First-principles data

Calculations on the band of the antisymmetric deformation of CH3 bonded to Si (18 modes per cell) on Si(111) with each topmost Si atom capped by a single CH3 group (supercell cross-section 1.2 nm²) with r2SCAN+rVV10 (remark: not checked against measurements; this method's intensities are noisy on Si and Ge, and weak ones by twofold or more) yield an IR intensity per cell with the field normal to the surface of 0.4 km/mol.

With PBEsol, we obtain for the band of the bend of OH bonded to Hf and Si (one mode per cell) at the reacting site before the step O-H* + O-HfCl3* → (O)2HfCl2* + HCl (earlier: HfCl4 binds at O-H and loses Cl as HCl) on a-SiO2 surface at a coverage of 4.1 OH/nm² (supercell cross-section 1.5 nm²) (remark: not checked against measurements; one small patch, and a learned potential made the glass) an IR intensity per cell with the field normal to the surface of 89 km/mol.